Calculated properties

Al–La–Si–O glass (33.1 at.% Al, 3.1 at.% La, 3.1 at.% Si and 60.6 at.% O)
functional: r²SCAN+rVV10
remark: a learned potential made the glass
electronic dielectric constant: 2.89
ε_s: 9.56

amorphous Ge7Se93
functional: r²SCAN+rVV10
remark: a learned potential made the glass
electronic dielectric constant: 7.18
ε_s: 8.79

amorphous Si78Zr22 oxynitride with 35% N
functional: r²SCAN+rVV10
remark: a learned potential made the glass
electronic dielectric constant: 3.36
ε_s: 8.33

amorphous Si62Al27Ca11 oxynitride with 37% N
functional: r²SCAN+rVV10
remark: a learned potential made the glass
electronic dielectric constant: 3.10
ε_s: 8.02